Simulation summary

Crystal; Symmetry; Theory; Remark; Formation energy per atom [eV/atom]
PdGeSe3; #12; rev-vdW-DF2; -; -0.3
Pd2Zn5; #127; HSE; doubtful: it includes the strain energy of another functional's geometry; -0.4
Zr2VTe6; #12; HSE06+D3(BJ); doubtful: it includes the strain energy of another functional's geometry; -0.8
SnGeBi2Se5; Cm; r²SCAN; -; -0.3
Ag2GeSSe2; #36; GGA-PBEsol; -; -0.2
Ba4AsP; #123; r2SCAN+D3(BJ); -; -1.1
BaAu3Ge; #129; rVV10; -; -0.6
ScAg8Zn2; #12; GGA-PBEsol; -; -0.1
Ti2Au2C; #166; HSE; doubtful: it includes the strain energy of another functional's geometry; -0.6
Ba2PdS; Imma; r²SCAN; -; -1.4
Nb4AuSiC2; #187; BEEF-vdW; doubtful: it includes the strain energy of another functional's geometry; -0.5
HgZn7S7Te; #6; HSE; doubtful: it includes the strain energy of another functional's geometry; -0.8